DFT results

We ran r2SCAN with HSE06 band edges on a Zr substitutional on La in Ag2La2O2SeTe (P4mm, No. 99) (Wyckoff position 1b at (0.5, 0.5, 0.6), most favourable chemical potential limit for the defect) and found that its E_f(q = +1, EF = E_VBM) is 0.24 eV.
We ran r2SCAN with HSE06 band edges on an O substitutional on N in yttrium scandium nitride (Y2ScN3) (P-3m1, No. 164) (Wyckoff position 1b at (0, 0, 0.5), most favourable chemical potential limit for the defect) (remark: further charges may be stable; Its formation energy is below zero at every Fermi level, so either the crystal takes up this defect in bulk, or a competing phase that would limit it isn't listed) and found that its E_f(q = +1, EF = E_VBM) is -1.59 eV and its E_f(q = 0, EF = E_VBM) is -0.60 eV.
We ran r2SCAN with HSE06 band edges on a Mo-on-Nd antisite in BrMoNdO4 (P-1, No. 2) (2i site at (0.1, 0.36, 0.23), under the growth conditions most favorable for the defect) (remark: further charges may be stable) and found that its E_f(q = +3, EF = E_VBM) is 0.31 eV and its E_f(q = +2, EF = E_VBM) is 0.38 eV.
When a Cl substitutional on F in orthorhombic BaF2 (Wyckoff 4c, x = 0.47, y = 0.25, z = 0.83, in the chemical potential limit that most favors the defect) is calculated with r2SCAN with HSE06 band edges, the E_f(q = +1, EF = E_VBM) is -0.58 eV and the E_f(q = 0, EF = E_VBM) is 0.72 eV.
When Cl on O's site in SrNb2O6 (P21/c) (site 4e at 0.25 0.14 0.37, in the growth that favours it most) is calculated with r2SCAN with HSE06 band edges (remark: further charges may be stable), the E_f(q = +1, EF = E_VBM) is -2.19 eV and the E_f(q = 0, EF = E_VBM) is 2.02 eV.
We ran r2SCAN with HSE06 band edges on a Mg substitutional on In in 3R-AgInO2 (host decomposition products as atomic reservoirs) and found that its E_f(q = 0, EF = E_VBM) is 1.53 eV and its E_f(q = -1, EF = E_VBM) is 1.64 eV.
When a C substitutional on O in stillwellite-type BBaO5P (Wyckoff 6c, x = 0.14, y = 0.32, z = 0.96, in the chemical potential limit that most favors the defect) is calculated with r2SCAN with HSE06 band edges, the E_f(q = +2, EF = E_VBM) is -0.41 eV.
When a Nb substitutional on W in strontium calcium tungsten oxide (Sr2CaWO6) (I4/m, No. 87) (in the growth regime where the defect forms most readily) is calculated with r2SCAN with HSE06 band edges (remark: The perfect crystal gains by a distortion that a defect or a carrier set off in another calculation, so it is probably unstable at 0 K, and these numbers are for the undistorted form), the E_f(q = 0, EF = E_VBM) is 1.13 eV and the E_f(q = -1, EF = E_VBM) is 2.57 eV.